[LDA] InSbTe3, two-dimensional crystal (remark: doubtful): work function φ = 5.28 eV